DFT results

Si-face 3C-SiC(111) terminated with 2/3 ML CN and 1/3 ML Sb under −1.5% strain by HSE06 hybrid DFT -> E_vac − E_VBM 9.64 eV, electron affinity χs 7.51 eV
−0.5% strained diamond (111) with a mixed 2:1 H/OH termination by HSE06 hybrid DFT -> E_vac − E_VBM 4.44 eV
⅔ Cl + ⅓ NC on Si(111) by VASP (HSE06) -> E_vac − E_VBM 7.14 eV, electron affinity χs 5.97 eV
As/CN/P-terminated Ge(111) (1:1:1 ratio) by VASP (HSE06) -> E_vac − E_VBM 7.00 eV, electron affinity χs 6.25 eV
⅔ H + ⅓ SH on diamond (111) by HSE06 hybrid DFT -> E_vac − E_VBM 5.09 eV
⅓ H + ⅓ OH + ⅓ SH on Si(111) at −2% strain by HSE06 hybrid DFT -> E_vac − E_VBM 5.10 eV, electron affinity χs 4.19 eV
Si(111) terminated with 2/3 H and 1/3 SH under −1.5% strain by our DFT code (r²SCAN) -> E_vac − E_VBM 4.87 eV, electron affinity χs 4.25 eV
⅔ SiH3 + ⅓ Cl on Si(111) at −2% strain by HSE06 hybrid DFT -> E_vac − E_VBM 4.97 eV, electron affinity χs 4.07 eV
diamond (111) terminated with 2/3 F and 1/3 N under −1% strain by our DFT code (r²SCAN) -> E_vac − E_VBM 7.63 eV, electron affinity χs 3.24 eV
Ge(111) terminated with 2/3 H and 1/3 SH under −2% strain by our DFT code (r²SCAN) -> E_vac − E_VBM 4.56 eV, electron affinity χs 4.23 eV
Si(111) terminated with 2/3 I and 1/3 CH3 under −2% strain by VASP (HSE06) -> E_vac − E_VBM 5.00 eV, electron affinity χs 4.05 eV
⅔ H + ⅓ OH on the Si face of 3C-SiC(111) at −0.5% strain by our DFT code (r²SCAN) -> E_vac − E_VBM 5.73 eV
(111)-oriented silicon strained by −3% and fully capped with CH3 and SiH3 groups in a 2:1 ratio by HSE06 hybrid DFT -> E_vac − E_VBM 4.26 eV
⅔ F + ⅓ H on Si(111) by our DFT code (r²SCAN) -> E_vac − E_VBM 6.08 eV, electron affinity χs 5.32 eV
CN grafted onto the C-polar (111) surface of 3C-SiC strained by −2.3% by our DFT code (r²SCAN) -> E_vac − E_VBM 11.6 eV, electron affinity χs 10.1 eV
Si-face 3C-SiC(111) terminated with 2/3 ML CN and 1/3 ML As under −1% strain by our DFT code (r²SCAN) -> E_vac − E_VBM 9.85 eV, electron affinity χs 8.21 eV
zinc-blende SiC(111) (Si face, θ_F = ⅔ ML, θ_Cl = ⅓ ML) under an applied strain of +1.7% by HSE06 hybrid DFT -> E_vac − E_VBM 8.20 eV